First-principles data

N₂_ads → 2 N_ads on Mo(110) (CN precoverage = 5.3 nm⁻²) (cell cross-section 1.12 nm^2) was studied in harmonic transition-state theory on r2SCAN+rVV10//rev-vdW-DF2 (remark: the same calculation in rev-vdW-DF2 missed its lab check on clean surfaces' barriers; the layer rearranges into a higher form than its reference, and a lower one may exist; any barrier to entering the layer is left out), where its log10(sr) at 300 °C, with sr the reactive sticking coefficient without blocking by the layer equals -3.4.
An O atom (bonded to 2 In and 2 Zn at 2.01 to 2.21 Å) in In-Ga-Zn oxide (amorphous, 3:1:1 metal atomic ratio) (sample 2, generated by quenching, no defect introduced) was studied in HSE06 on r2SCAN geometries (remark: such values missed their lab check; a learned potential made the glass), where its ¹⁷O quadrupolar coupling constant C_Q equals -2.50 MHz.
As replacing N in aluminum nitride (charge +2, spin 1, about Cs symmetry, nucleus: Al with 4 N at 1.85 to 2.15 Å, 1 As at 2.49 Å and 3 Al at 2.62 Å, 2.49 Å from the atom with the most spin) was studied in HSE06 hybrid DFT (remark: the isotropic part lacks core polarization), where its isotropic hyperfine parameter a for ²⁷Al equals -21.1 MHz and its ²⁷Al dipolar hyperfine coupling b (A∥ = a_iso + 2b) equals 2.23 MHz.
One He atom in a-SiO₂ (normal density, bond-switching model) was studied in transition-state theory on rev-vdW-DF2 on r2SCAN+rVV10 geometries (remark: the same calculation in r2SCAN+rVV10 missed its lab check on average over such films; the glass is a bond-switching model; uncertain by an order of magnitude or more; this model of silica is too open, and so too permeable), where its log10 permeability in mol/(m s Pa) at 25 °C (dilute-gas limit, median of 5 cells) equals -15.4, its log10 permeability in mol/(m s Pa) at 200 °C (dilute-gas limit, median of 5 cells) equals -14.5, its log10 permeability in mol/(m s Pa) at 400 °C (dilute-gas limit, median of 5 cells) equals -14.1 and its log10 permeability in mol/(m s Pa) at 900 °C (dilute-gas limit, median of 5 cells) equals -13.6.
Within PBE0-D3(BJ), gaseous Ta(NEt)Et3 is found to have an interatomic distance between the central tantalum atom and the nitrogen atom of the ligand of 1.755 Å, an interatomic distance between the central tantalum atom and the carbon atom of the ligand of 2.150 Å, a q(Ta) of the central atom, IAO of 1.38 e and a Bader partial charge on the Ta centre of 2.33 e.
the gas-phase dissociative electron attachment e⁻ + isoprene → CH3C(CH2)CHCH⁻ + H (parent molecule: 2-methyl-1,3-butadiene) was studied in B2GP-PLYP-D3(BJ)//ωB97X-D3(BJ) (remark: not checked against measurements), where its thermochemical onset at 0 K equals 3.64 eV.
As on O's site in α-Al2O3 (space group R-3c) (charge +5, As relaxed off the site, like an interstitial beside a vacancy, no free-carrier scattering, 1e20 defects/cm³) was studied in PBEsol (partly with r2SCAN force constants) + T-matrix and Boltzmann transport (remark: the same calculation in r2SCAN missed its lab check on dopants that give free carriers; the defect's scattering is probably a little low; rough, as an atom is too loosely held to be harmonic), where its phonon thermal conductivity normal to the c-axis at 300 K equals 19.3 W/(m·K) and its lattice thermal conductivity along the c axis at 300 K equals 18.2 W/(m·K).
A C atom (in CH3In; bonded to 3 H and In) of reacted InMe3 (split into CH3In (on Co) and 2 × CH3 (on Co)) on bare Co(0001) (coverage 1.19 per nm²) was studied in PBEsol ΔSCF on r2SCAN+rVV10 geometries (remark: its lab check passed, but had no case like this; other products may be lower; the hole is probably overscreened in this small cell; a charge-transfer final state, so the main line may lie higher), where its Fermi-referenced C 1s XPS binding energy calibrated to a single measured peak equals 284.01 eV.
Si replacing Pb in PZT 50/50 (space group R3m, no. 160) (lattice site of multiplicity 3 and Wyckoff letter a, bonded to 9 O, bond lengths averaging 2.77 Å) was studied in HSE06 hybrid DFT, where its highest thermodynamically stable charge state equals 2 e and its lowest stable charge state equals 0.00 e.
Within r2SCAN+rVV10, (La_Hf, V_O) defect pair at the 180° domain wall parallel to (010) in the polar orthorhombic Pca2₁ phase of HfO₂ (for a complex in the +1 charge state at (0, 0, 0) and (0.25, -0.25, -0.25) of the nonpolar parent cell, one per 53 Å² of wall, 3-fold oxygen site, tetragonal distortion unreversed, polar layers in registry) (remark: not checked against measurements; the defect's form is only metastable; uncorrected for its images' field, which can attract the wall; the defect changes its form as the wall passes) is found to have a magnitude of the energy change of the defect from one domain to the other of 0.497 eV.
Within HSE06+D3(BJ)//r2SCAN+rVV10, a 6-atom Mo cluster on monolayer MoTe2 (lowest form found, unreacted with the surface) (remark: the same calculation in r2SCAN+rVV10 missed its lab check; rests on an intact structure that is metastable against reacting with the surface; the program warned about an electronic state) is found to have an E_bind per atom, free-atom reference (positive = stable) of 3.26 eV and an E_4 + E_2 − EN (adsorbed clusters, N the total number of atoms) of 3.97 eV.
single K atom on freestanding pristine monolayer 1H-WSe₂ was studied in r2SCAN+rVV10 (remark: not checked against measurements), where its barrier to cross the sheet from its landing position equals 8.54 eV.
Within r2SCAN-D4//ωB97X-D3(BJ), the gas-phase dissociative ionization e⁻ + ZnEt(NEtMe) → ZnEt + NEtMe⁺ (rearranged) + 2 e⁻ (remark: not checked against measurements) is found to have a thermochemical onset at 0 K of 8.11 eV.
The initial uptake of (cyclopentadienyl)tris(dimethylamido)hafnium after the inhibitor trimethoxy(phenyl)silane (100 Pa; a layer with a one-molecule gap in each cell wherever it stays) on pair of bare Cu(111) and, as its reference, amorphous SiO₂ with 4.1 OH/nm² (partial pressure of the precursor: 10 Pa) was studied in transition-state theory on r2SCAN+rVV10 (no better than guessing on published processes) (remark: this method missed its lab check on sticking probabilities; first steps on ideal surfaces, not a film's selectivity; one patch of a glass that a learned potential made; the slab has a lower form; this approach missed its lab check on selectivity; uptake on Cu(111) may be too high), where its base-10 logarithm of the uptake rate on Cu(111) relative to SiO₂ at 150 °C equals 0.0, its base-10 logarithm of the uptake rate on Cu(111) relative to SiO₂ at 250 °C equals -0.1 and its base-10 logarithm of the uptake rate on Cu(111) relative to SiO₂ at 350 °C equals -0.8.
Within rev-vdW-DF2, the reaction RhO(cod)* → RhO* + cod* on Rh(111) (cod: 1,5-cyclooctadiene) (remark: DFT didn't follow the whole path) is found to have a Rh-C separation at the saddle point for the dissociating bond of 2.99 Å, an absolute value of the transition-state imaginary frequency, frozen slab of 42 cm⁻¹, a Bader charge on the adsorbate in the transition state (net) of -0.48 e and a ZPE correction to Ea,fwd of -0.11 eV.
RuO₃(ads) → RuO₂(ads) + O(ads) on Ru(0001) at a N precoverage of 5.9 nm⁻² (cell cross-section 1.02 nm^2) was studied in harmonic transition-state theory on RPBE//rev-vdW-DF2 (remark: any barrier to entering the layer is left out), where its log10(sr) at 300 °C, with sr the reactive sticking coefficient without blocking by the layer equals 0.0.
Within r2SCAN on HSE06 geometries, the Al–vacancy pair in silicon (charge 0, spin 1/2, about C2h symmetry, nucleus: Si with 4 Si at 2.35 to 2.36 Å, 3.96 Å from the atom with the most spin, mean of 4 alike) (remark: sensitive to the k-mesh; the isotropic part lacks core polarization) is found to have a ²⁹Si Fermi contact term of -9.84 MHz and a silicon-29 dipolar hyperfine coupling constant (A∥ − A_iso)/2 of -3.01 MHz.
B replacing Si in cobalt disilicide (space group Fm-3m, no. 225) was studied in DFT (PBEsol) (remark: not checked against measurements), where its E_f − E_f,min for B sites, Co-rich limit bounded by zero native defect formation energy equals 0.89 eV, its E_f − E_f,min for B sites, Si-rich limit bounded by zero native defect formation energy equals 2.17 eV and its formation energy relative to the most stable B site, at the midpoint of the chemical potential range equals 1.53 eV.
the gas-phase dissociation FeCl(CO)2 → Fe(CO)2 + Cl was studied in B2GP-PLYP-D3(BJ)//ωB97X-D3(BJ) (remark: not checked against measurements; the double hybrid and the other functionals disagree; a ground state's spin is unsure; spin-contaminated), where its 0 K bond dissociation energy equals 3.44 eV.
Within ωB97M-V//ωB97X-D3(BJ), the gas-phase dissociation TeCl(OiPr)⁺ → TeCl + OiPr⁺ (rearranged) (remark: not checked against measurements; the ion is at best metastable) is found to have a fragmentation energy at 0 K of -0.33 eV.
Within rev-vdW-DF2//r2SCAN+rVV10, the reaction Ru(chd)(CO)3 → Ru(chd)(CO)2* + CO* (Ru(chd)(CO)3 = tricarbonyl(1,3-cyclohexadiene)ruthenium) at a full inhibitor layer of pyridine (bound by pyridine → C5H4N* + ½ H2; 4.5 per nm²), less one molecule per cell, on bare TiN(100) (1.78 nm² cell) (remark: not checked against measurements) is found to have a TS energy relative to separated reactants of 1.33 eV, an activation energy from the adsorbed state of 1.67 eV, an inhibitor-induced shift in transition-state energy (inhibited minus uninhibited surface, each at its best site) of 1.80 eV and an energy of the adsorbed products relative to the separated reactants of 0.34 eV.
the second intermediate in the aqueous cleavage of the B-O bond of B(OH)2-OSi(OH)3 (a cluster model of borosilicate glass) by water (helped by H3PO4) (3 further explicit waters, etchant at 1 mol/L, associative path; at this point: adduct) was studied in ωB97M-V/SMD//B3LYP-D4, where its B(central)–O(leaving) Wiberg index equals 0.54, its IAO-derived charge of the boron center equals 0.90 e and its IAO partial charge of the leaving oxygen atom equals -0.78 e.
AlMe2Cl adsorbed on amorphous HfO2 with 6.7 F per nm² (molecular adsorption, coverage 0.84 nm⁻²) was studied in r2SCAN+rVV10 (remark: one small patch, and a learned potential made the glass; the surface is metastable, as it has a lower form), where its deformation energy of the substrate equals 0.62 eV, its ΔE_def of the adsorbate equals 0.69 eV, its adsorbate-slab interaction energy, excluding deformation energies equals -3.34 eV and its nonlocal vdW term of the adsorption energy equals -0.48 eV.
the reaction Al(hfac)(CH3)* → Al(hfac)* + CH3* on Cu(111) (hfac: hexafluoroacetylacetonate) was studied in rev-vdW-DF2 (remark: this method puts whole depositions too far uphill), where its energy of reaction with all species adsorbed separately equals 0.69 eV.
O interstitial defect in a low-density amorphous InGaZnO₄ network (5.24 g cm⁻³) (at a site where it rests at charge 0 as a peroxide ion, with O bonded to Ga at 1.93 Å, In at 2.28 Å, and O bonded to Zn at 1.96 Å, In at 2.22 Å, Fermi level at the conduction band minimum, against ½O2) was studied in HSE06 (relaxed in HSE06) (remark: a learned potential made the glass; not checked against measurements, and a related check on crystals missed; one site in one model), where its formation energy in charge state 0 equals 1.10 eV and its formation energy in charge state -2 equals -0.73 eV.
Within r2SCAN meta-GGA, Mo replacing In in bixbyite indium sesquioxide (indium site of C2 point symmetry, defect with charge +3 e) is found to have an on-site force constant of Mo along the softest direction of 32.1 eV/Å², an on-site IFC of Mo (intermediate axis) of 37.0 eV/Å² and a maximum principal value of the onsite force-constant tensor Φii of the molybdenum atom of 44.1 eV/Å².
near-interface oxygen vacancy in a-HfO₂/a-InGa₃Zn₂O₈ (1.0 Å into the amorphous HfO2 from interface 1, total charge +1, reaction: H in the O vacancy → the vacancy + H on a nearby anion) was studied in HISS + transition-state theory with a kT/h prefactor (remark: one path at one site in one model; the products have a lower arrangement; not checked against measurements), where its log10(k_rev/s⁻¹) with zero-point energy correction at 125 °C equals 5.6 and its log10(k_rev/s⁻¹) with zero-point energy correction at 400 °C equals 8.8.
(Ca, Si)-codoped w-AlN with Ca on 25% and Si on 25% of cation sites (zero stress, one Al₂₄Ca₁₂Si₁₂N₄₈ special quasirandom structure (SQS)) was studied in r2SCAN+rVV10 (remark: this method missed its lab check), where its in-plane optical dielectric constant (perpendicular to c) equals 4.61 and its high-frequency relative permittivity ε∞ along c equals 4.67.
Within PBE0-D3(BJ), the gas-phase reaction Mo(O)HBr2 → MoOBr + HBr (remark: not checked against measurements; the saddle lies below the separated products; the products need a change of spin) is found to have a single-step enthalpy barrier at 298 K of 223.6 kJ/mol and an entropy of activation at 298 K and 1 bar (one step) of 12 J/(mol K).
Within r2SCAN meta-GGA, an excess Au atom in non-crystalline Ta₅₀Si₂₀N₃₀ (starting positions at the largest voids, after relaxation, mean over sites) (remark: this method missed its lab check; a learned potential made the glass; the glass settled further at some sites; other atoms move most in some hops; single hops understate the barrier to diffusion) is found to have an energy barrier of the most facile single hop of 1.97 eV and a saddle-point solution energy of the lowest-barrier hop vs. bulk Au of 2.55 eV.
The reaction Ni(acnac)2* + 2 H* (on O) → Ni vacancy holding 2 H + Ni(acnac)2(g) (acnac = 4-iminopent-2-en-2-olate) at a top Ni atom (originally bonded to 5 O) on adsorbate-free NiO(100) (1.38 nm^2 surface supercell) was studied in rev-vdW-DF2//r2SCAN+rVV10 (remark: not checked against measurements; its electronic state is in doubt), where its energy required for desorption of the etch product equals 1.54 eV.
the gas-phase reaction Al(CH3CH(CH2)CH3)2(dmap) → Al(CH3CH(CH2)CH3)(dmap) + CH3CH(CH2)CH3 (dmap: 1-dimethylamino-2-propoxide) was studied in a collision-limit estimate on r2SCAN-D4//PBE0-D3(BJ) with Lindemann falloff (remark: not checked against measurements), where its log k upper limit (base 10, k in s⁻¹) at 300 °C and 100 Pa N₂ equals -7.5.